Computed values

optB88-vdW//rev-vdW-DF2 gives BH2 on Cl/Mo(110) at an Cl precoverage of 5.3 atoms/nm² (A = 1.12 nm²) (remark: the same calculation in rev-vdW-DF2 missed its lab check on clean surfaces; the layer rearranges into a higher form than its reference, and a lower one may exist) a formation energy (against BH3(g) and H2(g)) of -1.95 eV and a change in adsorption energy from the clean surface (positive if weaker) of 0.36 eV.
ωB97M-V/SMD//B3LYP-D4 gives the wet-etch step in which HF in water breaks the Ga-P bond of the GaP cluster model Ga(OH)2(H2O)-PH2 (6 additional explicit water molecules, 1 M etchant, pathway in which the metal first binds the incoming group) (remark: this method missed its lab check; includes the metal's uptake of water; the metal may hold too few waters) a Gibbs energy of the reactant complex relative to the separated reactants (25 °C) of -16.8 kJ/mol, a Gibbs energy of the first transition state relative to the separated reactants (Ga-F forms, 25 °C) of 5.3 kJ/mol, a Gibbs energy of the first intermediate relative to the separated reactants (with the bond whole and a new group other than water on the metal, 25 °C) of -30.9 kJ/mol, a Gibbs energy of the second transition state relative to the separated reactants (2 H transfers, 25 °C) of 41.0 kJ/mol, a Gibbs energy of the second intermediate relative to the separated reactants (with the bond whole and a new group other than water on the metal, 25 °C) of -19.0 kJ/mol and a Gibbs energy of the product complex relative to the separated reactants (25 °C) of -32.3 kJ/mol.
PBEsol on r2SCAN+rVV10 geometries predicts that a proton bound to N at the 180° domain wall on (10-10) in wurtzite GaN (the zigzag inversion boundary IDB*, charge +1, one defect per 99 Å² of wall, wall moving held flat) (remark: not checked against measurements) has a barrier for the same area of wall without the defect of 3.305 eV.
dielectric-dependent range-separated hybrid r2SCAN predicts that complex of N_S and an adjacent in-plane V_S in a free-standing 2H-phase MoS2 monolayer has a highest stable charge of 1 e and a lowest stable charge of -1 e.
HSE06-D3(BJ)//r2SCAN+rVV10 gives the etch step (*Ge)2SiCl2 + HCl(g) → (*Ge)SiCl3 + *GeH (HCl breaking the Si-Ge back bond; once the site has reacted with 1 Cl2; Ge in place of two of the site's Si neighbours) on Si(100)-(2×1):Cl with one Cl on each dimer atom (cell area 1.18 nm²) (remark: not checked against measurements; includes the strain of a crowded layer) an adsorption energy before reaction (negative if bound) of -0.18 eV, a reaction energy (from the separated reactants to the product) of -0.03 eV and a reaction energy (from the separated reactants to the product, at the best site found) of -0.94 eV.
r2SCAN+rVV10 predicts that the etch step (*Ge)3GeCl + NH3(g) → (*Ge)3Ge(NH2) + HCl(g) (NH3 replacing Cl) on (111)-oriented germanium in which every top surface atom carries one Cl atom (in-plane cell area of 1.25 nm²) (remark: other bonds change too) has a zero-point correction to the activation barrier (from the adsorbed state) of -0.07 eV, a zero-point correction to the transition-state energy (relative to the separated reactants) of -0.04 eV and a zero-point correction to the reaction energy (from the separated reactants to the separated products) of -0.09 eV.
a collision-limit estimate on ωB97M-V//PBE0-D3(BJ) predicts that the gas-phase reaction [Hf(SMe)4]2 → 2 Hf(SMe)4 (remark: not checked against measurements) has a log10 of an upper bound on the high-pressure rate constant in s⁻¹ (200 °C) of 1.7, a log10 of an upper bound on the high-pressure rate constant in s⁻¹ (300 °C) of 4.8 and a log10 of an upper bound on the high-pressure rate constant in s⁻¹ (400 °C) of 7.0.
r2SCAN on r2SCAN+rVV10 geometries predicts that a C atom (in a molecule with no bond to the surface; bonded to 3 H and N; one of 3 alike) of intact adsorbed NMe3 on O-terminated TiN(111) (1 ML of O on the sites of the next N layer, with H on one third of the O atoms) (1.08 nm⁻² coverage) (remark: an idealized termination) has a Bader charge of C (ground state) of 0.31 e.
RPBE//r2SCAN+rVV10 predicts that the reaction Zr(acac)4* → Zr vacancy + Zr(acac)4(g) at a top Zr atom (originally bonded to 6 F) on β-ZrF4(100) (1.54 nm² cell) (remark: not checked against measurements; a state may be metastable; crowded by its periodic images) has a desorption energy of the etch product of -1.77 eV.
ωB97M-V//ωB97X-D3(BJ) gives gaseous BrF (name: bromine monofluoride) (remark: not checked against measurements) a vertical ionization energy of 11.68 eV, an adiabatic ionization energy of 11.58 eV, a vertical electron affinity of 0.89 eV and an adiabatic electron affinity of 2.34 eV.
DFT (r2SCAN) predicts that the coherent twin boundary with (111) as the twin plane in ZnTe (F-43m, cubic) (rotation-type twin, normal tensile strain ε_⊥ = 3%, enthalpy at the fixed stress of that strain) (remark: not checked against measurements) has a fault energy of 7.4 mJ/m².
rev-vdW-DF2 gives the reaction Ni(Cp)* → Ni(cyclo[CCHCHCHCH])* + H* on Al/Ni-terminated NiAl(110) a C-H distance in the transition state (breaking bond) of 1.77 Å, a magnitude of the transition state's imaginary frequency (rigid slab) of 574 cm-1, a net Bader charge on the adsorbate in the transition state of -1.23 e and a zero-point correction to the forward barrier of -0.18 eV.
rev-vdW-DF2 gives surface-bound Ta(CH3O)4 on silicon-terminated TaSi2(10-12) a net Bader charge on the adsorbate of -0.22 e, a work function change on adsorption (one adsorbate per 1.53 nm²) of -1.07 eV and a highest harmonic wavenumber of the adsorbate of 3024 cm-1.
DFT (r2SCAN) predicts that interstitial N at the (101) TB in C54-type TiSi2 (most stable site, one solute atom per 0.80 nm², with a the shortest axis and c the longest) has a shortest N-Si distance from the solute of 1.84 Å, a shortest N-Ti distance from the solute of 2.08 Å, a Bader charge of the N solute of -2.37 e and a Voronoi volume of the N solute of 8.3 Å³.
rev-vdW-DF2 gives H2O* → OH* + H* on Co/Si-terminated CoSi(100) (remark: not checked against measurements) a reaction energy (each species adsorbed separately) of -0.40 eV.
RPBE on r2SCAN geometries gives 1/3[2-1-10](01-11) slip in MoC (P-6m2, hexagonal) (remark: not checked against measurements) a unstable stacking fault energy (also relaxed sideways) of 2166 mJ/m².
DFT (r2SCAN) predicts that V_O near the Al2O3/GaN(0001) interface (2.7 Å deep in a-Al2O3 on Ga-face GaN (0001), interface 1, 3 Al neighbours, Fermi level at the GaN valence-band maximum, chemical potential from the O2 molecule) (remark: one site in one model; includes a wider rearrangement of the stack; not converged with the cell's size; a lower structure may be missing; not checked against measurements) has a formation energy (charge +2) of 0.90 eV.
DFT (r2SCAN) predicts that oxygen interstitial defect in amorphous In-Ga-Zn oxide of metal composition In:Ga:Zn = 1:2:1 (charge -1, with O bonded to Ga at 1.87 Å, Ga at 1.98 Å) (remark: a learned potential made the glass) has a Bader charge of that O of -0.91 e.
HSE06-D3(BJ)//r2SCAN+rVV10 with a CCSD(T) cluster correction predicts that the etch step (*O)3SiH + HCl(g) → (*O)3SiCl + H2(g) (HCl replacing H) on α-cristobalite SiO2(101) with 4.9 Si-H per nm² (in-plane cell area of 1.63 nm²) (remark: r2SCAN+rVV10 missed its lab check on barriers) has an activation barrier (from the adsorbed state) of 2.03 eV, a transition-state energy (relative to the separated reactants) of 1.81 eV, a reverse barrier (from the adsorbed products) of 2.78 eV and an overall barrier (largest rise from any state to a later one, desorption included) of 2.03 eV.
r2SCAN+rVV10 predicts that a freestanding Hf0.5Zr0.5O2 membrane with (001) faces and 8 cation layers, derived from the tetragonal P42/nmc polymorph (Miller indices referred to a 3.6 × 3.6 × 5.2 Å cell, alternating Hf and Zr planes, clean surface) (remark: not checked against measurements) has a mean bond length of O bound to 2 cations (at the surface) of 2.02 Å, a mean Bader charge of O bound to 2 cations (at the surface) of -1.27 e, a mean bond length of O bound to 4 cations (at the surface) of 2.25 Å and a mean Bader charge of O bound to 4 cations (at the surface) of -1.33 e.
transition-state theory on RPBE//r2SCAN+rVV10 gives the reaction H* + H* → H2(g) (recombinative desorption) at the two atoms of one dimer (Ge-H and Sn-H) on otherwise clean Ge(001)-2×1 (2.56 nm² cell) (remark: r2SCAN+rVV10 missed its lab check on barriers; the surface rearranged as it relaxed) a log10 of the rate constant of crossing the barrier in s⁻¹ (300 °C) of 2.4, a log10 of the rate constant of crossing the barrier in s⁻¹ (400 °C) of 4.1 and a log10 of the rate constant of crossing the barrier in s⁻¹ (500 °C) of 5.3.
r2SCAN + Boltzmann transport with a constant mean free path gives ZrRu2 (P6_3/mmc, hexagonal) (r2SCAN-relaxed structure) (remark: not checked against measurements) a transverse orbital magnetoresistance Δρ/ρ (averaged over three axes, with field times mean free path at 100 T nm) of 4.1 %, a transverse orbital magnetoresistance Δρ/ρ (averaged over three axes, with field times mean free path at 1000 T nm) of 78 %, a longitudinal orbital magnetoresistance Δρ/ρ (averaged over three axes, with field times mean free path at 100 T nm) of 2.0 % and a longitudinal orbital magnetoresistance Δρ/ρ (averaged over three axes, with field times mean free path at 1000 T nm) of 26 %.
HSE06-D3(BJ)//r2SCAN+rVV10 gives the reaction In(CH3)3(g) + NH2* → NH(In(CH3)2)* + CH4(g) (exchange with a surface group; the two bonds swap partners) at a surface Ga atom on GaN (10-10) surface, otherwise clean (H bonded to a neighbouring N, A = 1.32 nm² per cell) (remark: not checked against measurements; a lower path may exist; other bonds change too) an activation barrier (from the start of the path) of 2.05 eV, a transition-state energy (relative to the separated reactants) of -0.02 eV and a reverse barrier (from the adsorbed products) of 2.51 eV.
ωB97M-V//ωB97X-D3(BJ) gives gaseous Y(MeCp)2 (name: bis(methylcyclopentadienyl)yttrium) (remark: spin-contaminated) a change in the anion's energy on relaxing from the neutral's geometry of -0.09 eV.
PBE0-D3(BJ)//ωB97X-D3(BJ) predicts that the gas-phase dissociative electron attachment e⁻ + MoCp2(NH2)2 → MoCp2(NH2) + NH2⁻ (remark: not checked against measurements) has a thermochemical threshold energy at 0 K of 1.45 eV.
HSE06 on r2SCAN geometries predicts that heavily zirconium-doped β-Ga2O3 (C2/m) with dopants occupying 8.33% of the gallium sites (3.2×10²¹ atoms/cm³) (neutral dopant in a periodic supercell, site coordinated by 6 O, undoped r2SCAN lattice parameters, without SOC) (remark: not checked against measurements) has a band velocity relative to the undoped band's (corrected for the array's band folding, at the Fermi surface) of 0.88, a spectral weight kept by the unfolded band (at the Fermi surface) of 72 %, a share of the band on Zr (at the Fermi surface) of 16 % and a share of the band on the replaced atom before doping (at the Fermi surface) of 4.1 %.
B2GP-PLYP-D3(BJ)//ωB97X-D3(BJ) predicts that the gas-phase dissociative ionization e⁻ + Al(CF3)3 → Al(CF3)2⁺ (rearranged) + CF3 + 2 e⁻ (remark: not checked against measurements) has a thermochemical threshold energy at 0 K of 8.06 eV.
ωB97M-V/SMD//B3LYP-D4 with no outer waters gives the uncharged aqueous species [Mo(OH)3(H2O)3] (octahedral coordination, spin quartet) an intrinsic atomic orbital charge on Mo of 1.42 e, a mean intrinsic atomic orbital charge per water ligand of 0.15 e, a mean intrinsic atomic orbital charge per hydroxide ligand of -0.62 e, an intrinsic atomic orbital charge on the most positive H of 0.435 e and a spin population on Mo of 2.79.
TASK gives missing O atom near the interface of amorphous Al2O3 with amorphous InGaZnO4 (distance from interface 1 into the amorphous InGaZnO4: 6.4 Å) (remark: one site in one model; a metastable level in HSE06; the glass itself may hold the carrier; the same calculation in HSE06 missed its lab check) a transition level above valence band of amorphous InGaZnO4 (+1/0) of 1.68 eV.
DFT (LDA) gives ZrO2:Zn (Pca2₁, 6.25% cation-site substitution, 3.12% of O sites vacant for charge balance) (fully relaxed Zr30Zn2O62 supercell, one special quasi-random structure) a mean static permittivity (at fixed strain) of 27.1, a static permittivity along the long axis a (at fixed strain) of 21.3, a static permittivity along b (at fixed strain) of 26.6 and a static permittivity along the polar axis c (at fixed strain) of 33.6.
RPBE//rev-vdW-DF2 predicts that NO* on CoSi2(111) (Si-terminated) with 2.7 O per nm² pre-adsorbed (A = 1.12 nm²) (remark: the same calculation in rev-vdW-DF2 missed its lab check on clean surfaces; the surface itself rearranges) has an adsorption energy (negative if bound) of -1.54 eV and a change in adsorption energy from the clean surface (positive if weaker) of -0.51 eV.
LAK on r2SCAN geometries predicts that heavily antimony-doped β-Ga2O3 (C2/m) with dopants occupying 4.17% of the gallium sites (1.6×10²¹ atoms/cm³) (neutral dopant in a periodic supercell, site coordinated by 6 O, undoped r2SCAN lattice parameters, C_s site symmetry, without SOC) (remark: not checked against measurements; another form is close in energy, and other methods may prefer it) has a calculated mean energy of the impurity band in the gap (above the valence band edge) of 2.49 eV, a calculated bottom of the impurity band in the gap (above the valence band edge) of 2.14 eV, a calculated top of the impurity band in the gap (above the valence band edge) of 2.59 eV, a filling of the impurity band in the gap of 100 %, a share on Sb of the impurity band in the gap of 36 % and a share on Sb's neighbors of the impurity band in the gap of 51 %.